First-principles data

PET-OMat-S (machine-learned potential) gives hexagonal W$_4$Mo$_3$N$_7$ in No. 187 (P-6m2 order with 7% unlike pairs) an energy of formation of -0.30 eV/atom.
PBEsol gives rhombohedral Na$_2$V$_3$Cl$_8$ in No. 166 (remark: not the ground state) a net moment of 0.69 μB/atom.
r²SCAN predicts that monoclinic InGaAlAs$_3$ in No. 8 (+1% uniaxial strain along [001]) has a hole mass (harmonic mean over directions) of 0.152 m_e.
HSE06@PBE predicts that trigonal Mg$_2$CdZn$_3$Se$_6$ in No. 156 has a calculated smallest direct gap of 2.035 eV.